First-principles data

r2SCAN+U run on Fe2Cu20O13 in C2 finished: shear modulus of elasticity = 9 GPa, Young's modulus E = 27 GPa
DFT-r2SCAN run on PtMn3 in P-4m2 finished: shear modulus of elasticity = 62 GPa, Young's modulus E = 158 GPa
DFT-r2SCAN run on CoRu5 in P-6m2 finished: shear modulus of elasticity = 177 GPa, Young's modulus E = 445 GPa
DFT-r2SCAN run on Ni2Mg2H in Cmce finished: shear modulus of elasticity = 35 GPa, Young's modulus E = 94 GPa
DFT-r2SCAN run on Ta3Ti3N5 in P6_3mc finished: shear modulus of elasticity = 162.4 GPa, Young's modulus E = 414 GPa
DFT-r2SCAN run on Nb7Sb8Te6 in Im-3m finished: shear modulus of elasticity = 66 GPa, Young's modulus E = 163 GPa
DFT-r2SCAN run on Mn23Si6 in Fm-3m finished: shear modulus of elasticity = 62 GPa, Young's modulus E = 155 GPa
r2SCAN+U run on triiron tetraoxide (Fe3O4) in P2_1/m finished: shear modulus of elasticity = 61 GPa, Young's modulus E = 164 GPa [measured: Fe3O4 (magnetite, Fd-3m): Young's modulus 230.8 GPa; Fe3O4 (magnetite, inverse spinel, Fd-3m): shear modulus 60.3 GPa (single crystal, Voigt-Reuss-Hill average from single-crystal constants, GHz ultrasonic interferometry)]
r2SCAN+rVV10 run on stannite ZnAg2SiS4 finished: shear modulus of elasticity = 21 GPa, Young's modulus E = 56 GPa
DFT-r2SCAN run on CoYGe2 in Cmcm finished: shear modulus of elasticity = 45 GPa, Young's modulus E = 120 GPa
r2SCAN+rVV10 run on MnSnO6H6 in R-3 finished: shear modulus of elasticity = 43 GPa, Young's modulus E = 109 GPa
r2SCAN+U+rVV10 run on PtMn2O6 in P-31m finished: shear modulus of elasticity = 50 GPa, Young's modulus E = 123 GPa